At the r²SCAN level, Ge₉C (space group R3m) (on the lattice of Si9C) shows an electronic DOS in a window of about ±0.2 eV centered on the Fermi energy of 0.052 states/eV per atom.

At the r²SCAN level, Sc5Te (space group P4/mmm) shows a cell volume per atom of 24.0 Å^3/atom.

At the SevenNet-0 (machine-learned potential) level, Al₅N₂As₃ (space group R3m) shows an isotropic shear modulus μ (Hill approximation) of 28.70 GPa, an E_Hill of 77.70 GPa, an elastic tensor component C11 of 109.1 GPa, an elastic tensor component C12 of 64.68 GPa, an elastic tensor component C13 of 70.53 GPa and an elastic tensor component C33 of 196.8 GPa.

At the PBEsol level, In₅Ga₂P₇ (space group I-4m2) (remark: without LO-TO splitting) shows a highest optical phonon frequency at Γ of 348 cm-1.

According to LDA, LaAlCN₂O₂ (space group P3m1) has a me* of 1.21 m_e.

At the r²SCAN level, Nb₃CN₂ (space group I4/mmm) shows an electronic DOS in a window of about ±0.2 eV centered on the Fermi energy of 0.462 states/eV per atom.

At the rVV10 level, VCo3Al2 (space group P4/mmm) (on the lattice of ZrCo3Al2) shows a net magnetization of 0.38 μ_B/atom.

At the PBEsol level, Mg2HfTiO6 (space group R3) (-1.5% uniaxial strain along [0001]) shows a lowest zone-center optical phonon frequency (negative if imaginary) of 189.6 cm-1, a mean high-frequency relative permittivity of 4.755, a static refractive index n(0) averaged over directions of 2.181 and a double refraction (ne − no) of -0.064.